Calculated properties

At the MACE-MPA-0 (machine-learned potential) level, CaIn2O4 (#11) shows a frequency of the lowest Γ-point optical mode (negative values denote imaginary frequencies) of 82.03 cm^-1. At the HISS level, D022 VAl3 shows a frequency of the lowest Γ-point optical mode (negative values denote imaginary frequencies) of 235.4 cm^-1. According to DFT-r2SCAN, ordered In0.75Ga0.125Al0.125Sb (#160) has a frequency of the lowest Γ-point optical mode (negative values denote imaginary frequencies) of 19.70 cm^-1, a directionally averaged lattice thermal conductivity κ_L at 300 K of 10.43 W/m·K, a lattice thermal conductivity κ_⊥ (normal to c) at 300 K of 11.37 W/m·K, a κ_ph ∥ c at 300 K of 8.545 W/m·K and an orientation-averaged phonon thermal conductivity at 300 K for isotopically pure material of 10.50 W/m·K. According to DFT-r2SCAN, Ca2GeSiN4 (I-4) has a frequency of the lowest Γ-point optical mode (negative values denote imaginary frequencies) of 147.4 cm^-1, an average ε_∞ of 4.910, a mean long-wavelength refractive index of 2.216 and an extraordinary minus ordinary refractive index of -0.052. At the SevenNet-0 (machine-learned potential) level, CaLaIr2 (#225) shows a frequency of the lowest Γ-point optical mode (negative values denote imaginary frequencies) of 38.84 cm^-1. At the DFT-PBEsol level, HfPd6Zn (#123) (-0.75% equibiaxial strain in (001)) shows a frequency of the lowest Γ-point optical mode (negative values denote imaginary frequencies) of 103.1 cm^-1. At the DFT-PBEsol level, Ti3W5 (I-4m2) shows a frequency of the lowest Γ-point optical mode (negative values denote imaginary frequencies) of 124.1 cm^-1, a ρ_ph(300 K) in the ab plane of 16.11 μΩ cm, a phonon-induced electrical resistivity in the c direction at 300 K of 38.37 μΩ cm, an electron-phonon coupling constant λ of 0.535 and a mean free path l_e of conduction electrons at 300 K of 4.281 nm. According to MACE-MPA-0 (machine-learned potential), BaPdO3 (P63mc) has a frequency of the lowest Γ-point optical mode (negative values denote imaginary frequencies) of 72.17 cm^-1. At the r2SCAN+D3(BJ) level, ZrSn2S5Se (P3m1) (+1.6% biaxial strain in the (0001) plane) shows a frequency of the lowest Γ-point optical mode (negative values denote imaginary frequencies) of 21.77 cm^-1. According to DFT-PBEsol, Ba2LaPdO6 (Fm-3m) has a frequency of the lowest Γ-point optical mode (negative values denote imaginary frequencies) of -82.25 cm^-1. According to N12, In3BN3P (#156) (+2% equibiaxial strain in (11-20)) has a frequency of the lowest Γ-point optical mode (negative values denote imaginary frequencies) of 61.01 cm^-1. At the DFT-r2SCAN level, ordered MgS0.2Se0.8 (#139) (+1.5% equibiaxial strain in (001)) shows a frequency of the lowest Γ-point optical mode (negative values denote imaginary frequencies) of 69.84 cm^-1, an average ε_∞ of 5.577, a mean long-wavelength refractive index of 2.362 and an extraordinary minus ordinary refractive index of -0.017. According to PET-OMat-S (machine-learned potential), CsRbK2ZnP2 (#160) has a frequency of the lowest Γ-point optical mode (negative values denote imaginary frequencies) of 36.94 cm^-1. According to DFT-PBEsol, CoNi7 (Fm-3m) has a frequency of the lowest Γ-point optical mode (negative values denote imaginary frequencies) of 148.7 cm^-1. According to DFT-r2SCAN, Rb2AuBr (#63) (cell parameters taken from Rb2AuCl) has a frequency of the lowest Γ-point optical mode (negative values denote imaginary frequencies) of 18.62 cm^-1. According to DFT-PBEsol, NbV2MoB4 (#38) has a frequency of the lowest Γ-point optical mode (negative values denote imaginary frequencies) of 227.3 cm^-1, an electron-phonon coupling constant λ of 0.298 and a mean free path l_e of conduction electrons at 300 K of 9.109 nm.